DFT results

Ti5Mn4Ir [P4/mmm] | r2SCAN | log moment slope with log volume: 5.02 | hydrostatic bulk modulus: 129 GPa